Relaxed structures from a DFT study of Te on As's site at the Ga core of the perfect 60° dislocation in GaAs (F-43m)

They can include metastable forms and reference structures, such as a clean host or a free molecule. Learned potentials proposed many of the starting structures, and made any amorphous part.

The defect in the dipole's cell (As287Ga288Te, charge -1), relaxed in r2SCAN:
576
Lattice="18.9511 -19.7375 -0.8986 22.6495 19.7375 0.508 0 0 16.0337" pbc="T T T"
As 24.814 -0.417 -0.201
As 23.011 -3.705 0.015
Ga 18.332 -2.882 0.002
Ga 25.314 -2.853 0.015
Ga 23.175 -6.167 0.141
As 16.096 -3.757 0.087
As 20.653 -16.854 0.206
Ga 23.031 -16.021 0.204
As 23.19 -13.555 0.235
As 25.604 -10.272 0.231
Ga 20.921 -9.452 0.222
As 20.869 -6.992 0.164
As 27.951 -6.915 0.204
Ga 16.262 -6.197 0.224
As 30.317 -3.422 0.169
Ga 16.11 -16.037 0.257
As 16.266 -13.582 0.323
Ga 25.554 -12.762 0.251
Ga 18.571 -12.741 0.262
As 18.617 -10.286 0.266
Ga 27.95 -9.433 0.27
Ga 30.29 -5.976 0.265
Ga 14.061 -9.483 0.386
As 14.007 -7.061 0.39
Ga 11.645 -3.021 0.416
As 11.142 -0.646 0.384
As 11.778 -10.291 0.513
Ga 32.842 -2.706 0.46
Ga 9.471 -6.369 0.622
As 33.404 -0.266 0.588
Ga 35.847 0.457 0.631
As 7.158 -7.048 0.73
As 9.47 -3.986 0.743
As 40.459 -0.441 0.657
As 36.445 2.868 0.827
Ga 5.173 -2.854 0.875
Ga 1.221 0.447 1.043
Ga 32.127 3.973 1.008
Ga 34.431 7.039 0.96
As 5.721 -0.439 1.068
Ga 8.143 0.331 1.063
As 8.826 2.745 1.137
As 32.118 6.363 1.07
As 29.883 3.153 1.229
Ga 29.809 10.281 1.174
Ga 11.359 3.45 1.267
As 11.314 6.001 1.252
Ga 13.65 6.921 1.33
Ga 27.543 7.111 1.298
As 13.654 9.442 1.275
As 27.508 9.525 1.292
Ga 16.001 10.261 1.348
As 16.065 12.747 1.346
Ga 25.329 13.592 1.349
As 18.405 6.146 1.417
As 25.305 6.193 1.384
Ga 20.711 6.977 1.42
As 20.668 9.44 1.382
Ga 22.973 10.277 1.362
As 23.026 12.735 1.38
Ga 18.422 13.554 1.387
As 18.617 16.021 1.436
As 25.505 16.044 1.418
As 14.444 -0.546 1.547
As 16.252 2.832 1.472
As 23.202 2.863 1.538
Ga 18.557 3.681 1.507
Ga 25.437 3.744 1.453
Ga 20.997 16.862 1.453
Ga 16.672 0.383 1.678
As 21.356 -0.441 1.768
As 28.261 -0.349 1.793
Ga 23.612 0.421 1.757
As 19.516 -3.718 2.028
Ga 21.792 -2.881 1.991
As 26.601 -3.648 2.063
Ga 14.93 -2.932 2.073
Ga 28.947 -2.754 2.116
Ga 30.25 0.919 2.054
As 17.193 -16.881 2.247
Ga 19.532 -16.02 2.214
Ga 22.035 -12.731 2.238
As 22.089 -10.266 2.228
Ga 24.42 -9.448 2.224
As 17.415 -7.016 2.228
As 24.385 -6.973 2.161
Ga 19.693 -6.172 2.16
Ga 26.712 -6.126 2.185
As 19.704 -13.562 2.258
Ga 15.169 -12.734 2.344
As 29.116 -10.314 2.293
Ga 17.476 -9.462 2.276
As 31.471 -6.881 2.298
As 15.192 -10.298 2.375
Ga 12.865 -6.269 2.413
Ga 33.849 -6.114 2.432
As 12.748 -3.856 2.399
Ga 10.631 -9.525 2.542
As 34.01 -3.627 2.457
Ga 36.444 -2.854 2.542
As 10.608 -7.125 2.599
As 36.952 -0.422 2.619
Ga 39.346 0.423 2.644
Ga 32.564 0.717 2.714
Ga 6.071 -6.208 2.759
Ga 8.461 -3.094 2.79
As 6.159 -3.775 2.854
Ga 35.443 3.783 2.858
As 35.529 6.207 2.943
As 2.296 -0.413 3.034
As 33.156 3.077 2.982
As 9.053 -0.727 3.091
Ga 4.667 0.441 3.07
As 5.213 2.869 3.103
Ga 7.658 3.624 3.135
Ga 30.987 7.11 3.107
As 7.761 6.115 3.161
Ga 10.14 6.894 3.234
As 30.958 9.514 3.157
As 12.667 2.703 3.31
Ga 28.763 3.916 3.263
As 28.705 6.324 3.275
Ga 12.485 10.325 3.255
Ga 26.387 10.313 3.313
As 26.42 12.749 3.342
Ga 13.145 0.232 3.428
Ga 14.987 3.633 3.43
As 14.876 6.119 3.359
As 21.88 6.158 3.433
Ga 17.206 6.958 3.404
Ga 24.16 7.005 3.391
As 17.179 9.434 3.36
As 24.108 9.456 3.364
Ga 19.507 10.259 3.382
As 19.571 12.726 3.388
Ga 21.9 13.561 3.392
As 22.101 16.019 3.446
Ga 24.435 16.895 3.433
As 19.766 2.855 3.541
As 26.597 2.918 3.465
Ga 22.042 3.7 3.527
As 17.897 -0.447 3.73
Ga 20.158 0.408 3.732
As 24.825 -0.428 3.803
Ga 27.051 0.501 3.758
As 23.015 -3.705 4.024
Ga 18.333 -2.882 4.01
Ga 25.323 -2.864 4.029
As 16.097 -3.757 4.095
As 20.65 -16.854 4.207
Ga 23.029 -16.02 4.208
As 23.19 -13.554 4.241
As 25.605 -10.271 4.238
Ga 20.923 -9.451 4.23
As 20.87 -6.991 4.172
As 27.956 -6.915 4.213
Ga 16.261 -6.197 4.232
Ga 23.177 -6.168 4.15
As 30.338 -3.43 4.189
Ga 16.114 -16.037 4.268
As 16.269 -13.582 4.332
Ga 25.554 -12.761 4.258
Ga 18.573 -12.74 4.271
As 18.618 -10.285 4.274
Ga 27.952 -9.433 4.278
Ga 30.299 -5.983 4.274
Ga 14.06 -9.486 4.395
As 14.006 -7.063 4.399
Ga 11.643 -3.023 4.424
As 11.14 -0.648 4.392
As 11.777 -10.295 4.523
Ga 32.887 -2.738 4.466
Ga 9.469 -6.373 4.631
As 40.453 -0.436 4.626
As 7.156 -7.053 4.739
As 33.532 -0.322 4.659
Ga 35.935 0.441 4.657
As 9.468 -3.989 4.752
As 36.453 2.869 4.841
Ga 5.171 -2.852 4.882
Ga 1.217 0.447 5.032
Ga 32.128 3.948 5.039
Ga 34.431 7.035 4.973
As 5.721 -0.438 5.076
Ga 8.143 0.332 5.072
As 8.826 2.745 5.145
As 32.122 6.344 5.085
Ga 29.807 10.275 5.185
As 29.888 3.119 5.261
Ga 11.358 3.451 5.275
As 11.314 6.003 5.259
Ga 13.65 6.923 5.337
Ga 27.566 7.058 5.31
As 13.654 9.445 5.281
As 27.517 9.486 5.297
Ga 16 10.266 5.348
As 16.064 12.752 5.336
As 18.403 6.146 5.424
As 25.312 6.181 5.392
Ga 20.708 6.979 5.427
As 20.664 9.442 5.39
Ga 22.969 10.279 5.372
As 23.024 12.738 5.389
Ga 18.422 13.556 5.39
Ga 25.324 13.601 5.354
As 18.627 16.02 5.434
As 25.502 16.05 5.425
As 16.249 2.832 5.479
As 23.22 2.859 5.546
Ga 18.553 3.68 5.515
Ga 25.464 3.733 5.476
Ga 21.002 16.865 5.456
As 14.441 -0.547 5.553
Ga 16.669 0.383 5.682
As 21.371 -0.439 5.775
As 28.283 -0.353 5.817
Ga 23.634 0.418 5.774
As 19.517 -3.717 6.035
Ga 21.793 -2.88 5.999
As 26.605 -3.652 6.077
Ga 14.929 -2.933 6.08
Ga 28.954 -2.76 6.126
Ga 30.298 0.882 6.093
Ga 19.543 -16.017 6.221
Ga 22.039 -12.73 6.246
As 22.091 -10.265 6.236
Ga 24.421 -9.448 6.232
As 17.416 -7.015 6.236
As 24.387 -6.974 6.17
Ga 19.693 -6.171 6.168
Ga 26.714 -6.129 6.194
As 17.211 -16.878 6.253
As 19.71 -13.56 6.266
As 29.115 -10.317 6.301
Ga 17.476 -9.461 6.284
As 31.473 -6.889 6.309
Ga 15.17 -12.734 6.353
As 15.192 -10.299 6.383
Ga 12.864 -6.271 6.421
Ga 33.856 -6.14 6.434
As 12.747 -3.857 6.407
As 34.034 -3.665 6.462
Ga 36.468 -2.867 6.547
Ga 10.629 -9.528 6.551
As 10.607 -7.128 6.607
As 37.051 -0.443 6.619
Ga 39.408 0.422 6.642
Ga 32.623 0.707 6.715
Ga 6.069 -6.204 6.765
Ga 8.46 -3.093 6.798
As 6.157 -3.772 6.861
Ga 35.441 3.782 6.869
As 2.287 -0.409 7.035
As 33.156 3.074 7.02
As 35.53 6.206 6.956
As 9.052 -0.726 7.099
Ga 4.661 0.441 7.074
As 5.21 2.869 7.109
Ga 7.656 3.623 7.143
Ga 30.985 7.1 7.12
As 7.76 6.115 7.168
Ga 10.139 6.892 7.242
As 30.957 9.506 7.165
As 12.666 2.704 7.318
As 28.718 6.274 7.298
Ga 12.485 10.32 7.264
Ga 26.383 10.32 7.299
As 26.417 12.754 7.339
Ga 13.146 0.232 7.436
Ga 14.986 3.634 7.438
Ga 28.809 3.847 7.366
As 14.876 6.12 7.366
As 21.878 6.157 7.436
Ga 17.205 6.96 7.411
Ga 24.159 6.999 7.397
As 17.178 9.436 7.364
As 24.107 9.454 7.368
Ga 19.505 10.261 7.391
As 19.568 12.729 7.396
Ga 21.897 13.565 7.399
Ga 24.434 16.898 7.442
As 19.766 2.855 7.543
As 26.611 2.902 7.489
Ga 22.043 3.699 7.529
As 22.099 16.024 7.454
As 17.891 -0.449 7.731
Ga 20.151 0.407 7.73
As 24.848 -0.426 7.82
Ga 27.091 0.487 7.809
As 23.013 -3.707 8.031
Ga 18.331 -2.883 8.016
Ga 25.32 -2.865 8.041
As 16.095 -3.758 8.102
As 20.656 -16.852 8.217
Ga 23.033 -16.02 8.218
As 23.191 -13.554 8.25
As 25.605 -10.272 8.247
Ga 20.924 -9.451 8.238
As 20.87 -6.991 8.179
As 27.954 -6.917 8.224
Ga 16.26 -6.199 8.239
Ga 23.176 -6.169 8.158
As 30.34 -3.434 8.199
Ga 16.131 -16.032 8.274
As 16.276 -13.579 8.339
Ga 25.555 -12.762 8.267
Ga 18.579 -12.738 8.279
As 18.62 -10.284 8.282
Ga 27.952 -9.435 8.287
Ga 30.298 -5.986 8.283
Ga 14.057 -9.488 8.403
As 14.005 -7.065 8.407
Ga 11.643 -3.021 8.432
As 11.139 -0.646 8.401
As 11.773 -10.3 8.531
Ga 32.894 -2.778 8.451
Ga 9.469 -6.37 8.638
As 33.69 -0.403 8.56
As 40.475 -0.438 8.643
Ga 36.033 0.442 8.631
As 7.156 -7.047 8.744
As 9.468 -3.986 8.759
As 36.474 2.874 8.843
Ga 5.169 -2.852 8.89
Ga 1.23 0.448 9.047
Ga 34.42 7.027 8.983
As 5.713 -0.436 9.084
Ga 8.137 0.332 9.08
Ga 32.076 3.928 9.077
As 32.111 6.329 9.098
As 8.823 2.745 9.153
Ga 29.806 10.282 9.188
Ga 11.357 3.45 9.283
As 11.313 6.001 9.268
Ga 13.649 6.921 9.346
Ga 27.546 7.099 9.282
As 13.653 9.441 9.291
As 27.507 9.516 9.285
As 16.066 12.739 9.346
As 29.891 2.984 9.372
As 18.403 6.148 9.431
As 25.309 6.176 9.393
Ga 20.71 6.978 9.434
As 20.665 9.442 9.397
Ga 16.002 10.256 9.358
Ga 22.97 10.28 9.376
As 23.023 12.74 9.396
Ga 18.422 13.551 9.403
Ga 25.326 13.596 9.36
As 25.501 16.048 9.432
As 16.251 2.833 9.486
As 23.211 2.861 9.548
Ga 18.555 3.682 9.521
Ga 25.462 3.722 9.49
As 18.628 16.017 9.453
Ga 21.006 16.865 9.469
As 14.444 -0.545 9.562
Ga 16.673 0.384 9.69
As 21.349 -0.443 9.77
Ga 23.604 0.417 9.762
As 28.315 -0.346 9.86
As 19.513 -3.719 10.042
Ga 21.789 -2.883 10.005
As 26.591 -3.664 10.086
Ga 14.93 -2.931 10.088
Ga 28.925 -2.741 10.113
Ga 19.549 -16.017 10.231
As 22.089 -10.268 10.244
Ga 24.418 -9.454 10.241
As 17.415 -7.015 10.244
As 24.38 -6.981 10.178
Ga 19.692 -6.172 10.176
Ga 26.704 -6.135 10.202
As 17.217 -16.874 10.265
As 19.711 -13.56 10.276
Ga 22.04 -12.732 10.255
As 29.113 -10.319 10.311
Ga 17.477 -9.46 10.291
As 31.467 -6.893 10.32
Ga 15.175 -12.731 10.358
As 15.194 -10.296 10.391
Ga 12.866 -6.267 10.428
Ga 33.855 -6.159 10.442
As 12.748 -3.854 10.415
Ga 32.622 0.688 10.421
As 34.029 -3.683 10.466
Ga 10.631 -9.521 10.557
As 10.61 -7.122 10.615
Ga 36.468 -2.874 10.569
As 37.071 -0.447 10.632
Ga 39.428 0.424 10.657
Ga 30.278 0.801 10.664
Ga 6.07 -6.204 10.773
Ga 8.46 -3.092 10.806
As 6.157 -3.772 10.869
Ga 35.439 3.787 10.862
As 33.176 3.036 11.011
As 35.536 6.21 10.96
As 9.051 -0.725 11.107
As 2.284 -0.409 11.055
Ga 4.659 0.44 11.089
As 5.209 2.868 11.12
Ga 30.97 7.12 11.116
Ga 7.656 3.622 11.152
As 7.759 6.113 11.178
As 30.958 9.523 11.169
As 12.667 2.704 11.326
Ga 28.757 3.983 11.272
As 28.675 6.377 11.282
Ga 10.138 6.89 11.251
Ga 12.483 10.316 11.274
Ga 26.385 10.315 11.31
As 26.419 12.752 11.349
Ga 13.147 0.233 11.444
Ga 14.988 3.634 11.446
As 14.876 6.12 11.375
As 21.881 6.157 11.444
Ga 17.206 6.96 11.421
Ga 24.162 7.003 11.397
As 17.178 9.437 11.377
As 24.108 9.455 11.374
Ga 19.507 10.259 11.4
As 19.569 12.726 11.408
Ga 21.898 13.564 11.41
As 26.618 2.887 11.484
Ga 22.04 3.698 11.535
As 22.1 16.024 11.467
Ga 24.435 16.897 11.452
As 19.763 2.856 11.552
As 17.895 -0.447 11.742
Ga 20.156 0.408 11.74
As 24.759 -0.437 11.813
Ga 26.999 0.422 11.775
As 23.003 -3.715 12.04
Ga 18.332 -2.881 12.026
Ga 25.303 -2.863 12.043
As 16.097 -3.756 12.111
As 20.653 -16.854 12.231
Ga 23.03 -16.022 12.229
Ga 20.923 -9.451 12.247
As 20.866 -6.994 12.188
As 27.942 -6.926 12.233
Ga 16.263 -6.196 12.248
Ga 23.171 -6.173 12.167
As 30.288 -3.456 12.205
Ga 16.152 -16.012 12.287
As 16.282 -13.566 12.349
As 23.189 -13.556 12.26
Ga 25.552 -12.765 12.277
Ga 18.583 -12.733 12.288
As 18.62 -10.281 12.291
As 25.601 -10.276 12.256
Ga 27.947 -9.441 12.296
Ga 30.281 -6.005 12.297
Ga 14.062 -9.481 12.411
As 14.008 -7.059 12.415
Ga 11.644 -3.02 12.44
As 11.14 -0.645 12.408
As 11.779 -10.287 12.537
Ga 32.814 -2.948 12.464
Ga 9.47 -6.369 12.647
Te 33.631 -0.36 12.652
As 40.453 -0.434 12.678
Ga 36.19 0.51 12.668
As 7.157 -7.045 12.753
As 9.469 -3.985 12.768
Ga 5.171 -2.853 12.9
As 36.49 2.929 12.854
Ga 32.097 3.967 13.041
Ga 34.429 7.044 12.983
As 5.716 -0.437 13.095
Ga 8.14 0.332 13.089
Ga 1.218 0.446 13.067
As 32.12 6.361 13.086
Ga 30.222 0.891 13.206
As 8.825 2.745 13.162
Ga 29.806 10.284 13.197
As 29.82 3.27 13.301
Ga 11.358 3.45 13.292
As 11.314 6.001 13.277
Ga 27.541 7.107 13.312
As 13.654 9.441 13.301
As 27.507 9.522 13.309
As 18.404 6.147 13.441
As 25.305 6.184 13.401
Ga 13.65 6.921 13.355
Ga 20.712 6.978 13.441
As 20.667 9.441 13.406
Ga 16.001 10.262 13.372
Ga 22.972 10.279 13.385
As 16.059 12.749 13.368
As 23.025 12.737 13.405
Ga 18.42 13.547 13.414
Ga 25.328 13.595 13.37
As 25.503 16.047 13.442
As 16.251 2.833 13.495
Ga 18.555 3.681 13.53
Ga 25.453 3.73 13.455
As 18.629 16.014 13.468
Ga 21.005 16.867 13.482
As 14.445 -0.545 13.57
As 23.208 2.862 13.557
Ga 16.673 0.384 13.699
As 21.347 -0.442 13.793
As 28.235 -0.312 13.837
Ga 23.601 0.419 13.787
Ga 21.788 -2.882 14.015
As 19.513 -3.719 14.053
As 26.593 -3.647 14.088
Ga 14.93 -2.931 14.097
Ga 28.917 -2.696 14.137
Ga 19.544 -16.018 14.245
As 24.382 -6.976 14.187
Ga 19.691 -6.173 14.185
Ga 26.705 -6.123 14.212
As 17.21 -16.877 14.28
As 19.709 -13.56 14.286
Ga 22.038 -12.731 14.265
As 22.089 -10.267 14.254
As 29.113 -10.319 14.32
Ga 17.474 -9.463 14.301
Ga 24.419 -9.45 14.25
As 17.414 -7.017 14.253
As 31.466 -6.893 14.331
Ga 15.163 -12.737 14.368
As 15.19 -10.301 14.399
Ga 12.866 -6.267 14.437
As 12.748 -3.854 14.424
Ga 33.849 -6.145 14.475
As 34 -3.664 14.518
Ga 10.631 -9.521 14.566
As 10.609 -7.122 14.624
Ga 36.446 -2.869 14.565
As 37.021 -0.441 14.71
Ga 39.395 0.423 14.703
Ga 32.188 0.773 14.725
Ga 6.072 -6.205 14.783
Ga 8.462 -3.092 14.815
As 6.159 -3.773 14.879
Ga 35.414 3.771 14.889
As 33.125 3.051 15.002
As 35.521 6.2 14.963
As 9.055 -0.726 15.115
As 2.286 -0.412 15.066
Ga 4.661 0.439 15.098
As 5.21 2.867 15.13
Ga 30.979 7.114 15.121
Ga 7.656 3.622 15.161
As 7.759 6.113 15.187
As 30.958 9.519 15.178
As 12.668 2.704 15.336
Ga 28.723 3.967 15.312
As 28.684 6.368 15.316
Ga 10.138 6.89 15.26
Ga 12.483 10.316 15.284
Ga 26.384 10.322 15.328
As 14.877 6.12 15.384
Ga 17.207 6.96 15.43
Ga 24.16 7.002 15.407
As 17.179 9.437 15.387
As 24.109 9.455 15.385
Ga 19.508 10.258 15.409
As 19.571 12.725 15.417
As 26.419 12.755 15.362
Ga 21.9 13.562 15.418
Ga 13.149 0.233 15.453
As 26.577 2.93 15.494
Ga 14.989 3.633 15.456
Ga 22.04 3.701 15.542
As 21.878 6.158 15.455
As 22.101 16.021 15.477
Ga 24.436 16.893 15.463
As 19.764 2.855 15.562
As 17.891 -0.448 15.754
Ga 20.15 0.407 15.755
Ga 27.041 0.514 15.767
